First-principles data

bare β-Si3N4(0001), surface N atom (bonded to H and 2 Si; 0.3 Å below the adsorbate-free surface's top heavy atom; one of 2 alike) beside reacted SiH3(NiPr2) (split into C6H14NSi (on N and Si), H (on Si) and 2 × H (on N)), coverage 0.67 per nm²; r²SCAN+rVV10 (remark: the surface is metastable, as it has a lower form; other products may be lower); r(N-H) 1.01 Å; min. N-Si bond distance 1.70 Å; longest N–Si bond length 1.71 Å
SiO2(101) (α-cristobalite, 4.9 single silanols/nm²), band of the rock of CH3 bonded to N (mixed with the bend of NH bonded to Hf and N; the lower in wavenumber of 2 such; one mode per cell) at the reacting site after the step O-HfCl3* + Me2NNH2 → O-HfCl2(NHNMe2)* + HCl (earlier: HfCl4 binds at O-H and loses Cl as HCl), slab model with a cell area of 1.6 nm²; rev-vdW-DF2 (remark: such values missed their lab check in r2SCAN+rVV10; the product may have lower forms); ω_harm 1117 1/cm
(-111) face of β-ZrF4, reaction Zr* + 4 F* + 3 C2H6(g) → Zr vacancy + ZrF(C2H5)3(g) + 3 HF(g) at a top Zr atom (originally bonded to 6 F), in-plane supercell area: 1.80 nm2; ωB97M-V//r²SCAN+rVV10 (remark: r2SCAN+rVV10 missed its lab check on which materials etch); overall reaction energy per atom removed 10.26 eV
α-AlF3 (11-20), reaction AlBr* + F* + SiBr4(g) → AlBr2* + SiFBr3(g) at a top Al atom (originally bonded to 5 F), in-plane supercell area: 1.39 nm2; r²SCAN+rVV10 (remark: not checked against measurements; a state may be metastable); energy change on ligand uptake 0.24 eV
Ti substituting for Si at the (101) twin boundary in MnP-type NiSi, one solute atom per 1.01 nm²; RPBE (remark: not checked against measurements; the fracture surfaces are metastable); ΔW_sep per solute atom (Rice-Wang), as-cleaved solute site, negative for embrittlement 0.35 eV
Ru in P6_3/mmc, hexagonal, Ti_Ru + N_i defect complex, 96-site cell, d_pair = 4.29 Å, 1 host neighbor in common, CN(N–Ru) = 6; PBEsol on rescaled r²SCAN geometries (remark: not checked against measurements; may not be converged with the k-mesh); binding energy Eb (positive values indicate an attractive interaction) -0.007 eV
Ir(hfac)(CO)2* → Ir(CF3C(O)CC(CF3)O)(CO)2* + H* on Ir(111) at 4.3 C2H5 per nm² precoverage, 1.61 nm² cell, hfac: hexafluoroacetylacetonate; harmonic transition-state theory on RPBE//rev-vdW-DF2 (remark: the barrier may be too high, as the path starts above the reactants' lowest state; may be too fast, as any rise to the separated fragments isn't counted; the reactant is unbound in this method, so this means little); log10 k_fwd (s⁻¹) at 200 °C -9.6; log10 k_fwd (s⁻¹) at 300 °C -5.7; log10 k_fwd (s⁻¹) at 400 °C -2.9
non-crystalline In-Ga oxide of metal composition In:Ga = 2:1, Ga atom (bonded to 6 O at 1.90 to 2.21 Å), quenched sample no. 6, free of defects; LAK on r²SCAN geometries (remark: such values missed their lab check; a learned potential made the glass); ⁷¹Ga QCC (C_Q) 16.7 MHz
the aqueous cleavage of the Si-O bond of Si(NH2)(OH)2-OSiH3 (a cluster model of silicon oxynitride) by HF with HCl, 3 further explicit waters, etchant at 1 mol/L, its parts already together, associative path; ωB97M-V/SMD//B3LYP-D4 (remark: this method missed its lab check; the change with temperature is unreliable; probably overstates the barrier, as another protonated group would leave first); Δ‡G at 80 °C (greatest increase from the reactants or any preceding local minimum) 34.8 kJ mol⁻¹; log10 of the per-bond transition state theory rate in s⁻¹ at 80 °C with 1 M preformed etchant complex 7.7
rutile (TiO2), Al on the Ti site neighboring F on the O site, charge +1, spin 1/2, about C1 symmetry, nucleus: Al with 5 O at 1.85 to 1.94 Å and 1 F at 1.92 Å, part of the defect, 1.94 Å from the atom with the most spin; DD-PBE0 on HSE06 geometries (remark: the isotropic part lacks core polarization); a_iso(²⁷Al) -18.9 MHz; b(²⁷Al) = (A∥ − A_iso)/2 1.04 MHz
clean NiAl(110) surface, ordered monolayer of the carboxylic acid C9H18O2 (R-COOH → RCOO* + ½ H2, R = octyl), molecular coverage 4.33 nm⁻², 1 per periodic cell; optB88-vdW on rev-vdW-DF2 geometries (remark: not checked against measurements; noisy by about 0.05 eV); Φ_bare 4.91 eV
interstitial O near the interface of SiO2 on the polar faces of Al0.25Ga0.75N, 0.5 Å into the amorphous SiO2 from interface 2, the N face, (000-1), of Al0.25Ga0.75N against SiO2, bonded to 2 Si at charge 0, bonded to 1 Ga + 1 Si at charge -2, Fermi level at the VBM of Al0.25Ga0.75N, against O2 molecules; HSE06 (remark: one site in one model; not converged with the cell's size; an unsure charge correction; its depth differs with its charge; not checked against measurements); formation energy of the -2 charge state 4.67 eV
clean RuO2(110) surface, ordered monolayer of the alcohol C12H26O (R-OH → RO* + H*, R = dodecyl, H* on a surface anion), molecular coverage 3.4 nm⁻², 2 per periodic cell; rev-vdW-DF2 (remark: not checked against measurements; r2SCAN+rVV10's magnetism here may be an artefact); Φ_bare 5.67 eV
antipolar Pbca-Hf0.25Zr0.75O2 with 3.12% of the host cations replaced by magnesium and 1.56% of the oxygen sites left vacant to compensate, relaxed lattice parameters and positions (zero stress), one Zr24Hf7MgO63 SQS, no configurational averaging; r²SCAN+rVV10; effective coordination number of O 3.4; mean bond length of oxygen atoms 2.140 Å
non-crystalline In-Ga oxide of metal composition In:Ga = 3:1, O atom (bonded to 3 In; 2.97 Å from the defect) at an O vacancy holding one H (charge +1; as H on metal; the missing O was bonded to 3 In; nearest metals In at 2.2 Å, In at 2.5 Å, In at 2.6 Å, In at 2.8 Å and Ga at 3.0 Å); r2SCAN (remark: such values missed their lab check; a learned potential made the glass); NQCC C_Q for ¹⁷O 4.98 MHz; η (EFG) 0.33
clean GaAs(110), adsorbed product of the step Si2Cl6 → SiCl3* + SiCl3* (SiCl3 = trichlorosilyl), adsorbed at an areal density of 0.74/nm²; r²SCAN on r²SCAN+rVV10 geometries (remark: the product may have lower forms); change in vacuum level on adsorption (after minus before) 0.18 eV
(1-100) GaN capped with SiO2, O atom (bonded to 1 Si at 1.60 Å and 1 Ga at 1.83 Å with an angle of 126°; 5.1 Å from the defect's centre; 0.9 Å into the amorphous SiO2 from the interface) at an N vacancy (charge -1; 3.4 Å into the GaN from the interface) in a stack; HSE06 ΔSCF (remark: atoms' shifts narrowly missed their lab check; one small model of the interface); O 1s binding energy shift relative to the average inside the defect-free amorphous SiO2 -1.71 eV
amorphous mixed oxide of indium, gallium and zinc in the atomic proportions 3:2:1, Ga atom (bonded to 4 O at 1.81 to 1.87 Å) (the higher in coupling of 2 such), quenched sample no. 5, free of defects; LAK on r²SCAN geometries (remark: such values missed their lab check; a learned potential made the glass); ⁷¹Ga QCC (C_Q) 13.3 MHz
aqueous conversion of [Sb(C2H4NO2)2(OH)(H2O)] (distorted pentagonal pyramidal, singlet, ligand bound by 2 amine N and 2 carboxyl O) to [Sb(C2H4NO2)2(OH)] (square pyramidal, singlet, ligand bound by 2 amine N and 2 carboxyl O), balanced by liquid water; ligand, in any protonation state: glycinate; r²SCAN-D4/SMD//B3LYP-D4 with no outer waters (remark: not checked against measurements); standard Gibbs free energy change at 25 °C -5.1 kJ mol⁻¹
RuCpEt(CO)2 adsorbed on bare θ-TaN(0001), ending in Ta, molecular adsorbate, areal density 1.12 nm⁻²; rev-vdW-DF2 (remark: partly dissociated, with a bond stretched by over 18%; the surface is metastable, as it has a lower form; at best metastable, as a reacted form is lower in r2SCAN+rVV10); length of the shortest adsorbate-to-surface Ru-Ta bond 2.71 Å
SiH2I2 adsorbed on Si-terminated PtSi(011) (axes b < a < c) precovered with 15.8 Si per nm², periodic surface cell of 1.58 square nanometres; rev-vdW-DF2 (remark: the search may have missed a lower arrangement of the layer); adsorbate net charge from Bader charge analysis 0.01 e; ΔWF on adsorption -0.20 eV; top harmonic vibrational frequency of the adsorbed species 2188 1/cm
the reaction Si2Cl6* → 2 SiCl3* on Co/Si-terminated CoSi(100) precovered with 2.6 Me-amd per nm², 1.56 nm² cell, Me-amd: N,N'-dimethylacetamidinate; harmonic transition-state theory on RPBE//rev-vdW-DF2 (remark: the barrier may be too high, as the path starts above the reactants' lowest state; the barrier may be too low, as DFT didn't follow the whole path; may be too fast, as any rise to the separated fragments isn't counted); log10(sr) at 300 °C, with sr the reactive sticking coefficient without blocking by the layer -28.6
clean (111) surface of palladium, surface Pd atom (bonded to 9 Pd, and to Si and Cl of the adsorbate; 0.2 Å above the adsorbate-free surface's top heavy atom) beside reacted Si2Cl6 (split into Cl3Si (on Pd), 2 × Cl (on Pd) and ClSi (on Pd)), adsorbed at an areal density of 0.95/nm²; RPBE ΔSCF on r²SCAN+rVV10 geometries (remark: its lab check passed, but had no case like this; other products may be lower); EB(Pd 3d5/2) (EF = 0, calibrated to one experimental line) 335.69 eV; palladium 3d5/2 core-electron binding energy shift (ΔCEBE) from the same level in the substrate 0.60 eV
zinc blende Ge0.5Si0.5, Rh on the Ge site; r²SCAN with HSE06 band edges; ZPL (e⁻ capture at q = +1) 0.73 eV